Computed values

reaction Ru(tmm)(CO)3* → Ru(tmm)(CO)2* + CO* on Ru(10-15) precovered with 8.9 CO per nm², 1.69 nm² cell, tmm: trimethylenemethane | rev-vdW-DF2 (remark: this method missed its lab check on clean surfaces' barriers) | saddle-point energy with respect to the gaseous reactant -2.61 eV